Calculated properties

Formula & System & Functional & Remark & Desorption energy of the volatile etch product [eV] \\
\hline
amorphous HfO₂ film surface carrying 6.7 fluorine atoms per nm² & reaction Hf(Me2amd)* + 3 F* → Hf vacancy + HfF3(Me2amd)(g) (Me2amd = N,N'-dimethylacetamidinate) at a top Hf atom (originally bonded to 5 F and 1 O), surface unit cell of 1.19 nm² & ωB97M-V//r²SCAN+rVV10 & not checked against measurements; one patch of a glass that a learned potential made; the surface is metastable, as it has a lower form & 4.70 \\
amorphous Al₂O₃ film surface carrying 7.2 fluorine atoms per nm² & reaction AlBr3* → Al vacancy + AlBr3(g) at a top Al atom (originally bonded to 2 O and 2 F), surface unit cell of 1.11 nm² & r²SCAN+rVV10 & not checked against measurements; a state may be metastable; one patch of a glass that a learned potential made; the surface is metastable, as it has a lower form & 1.87 \\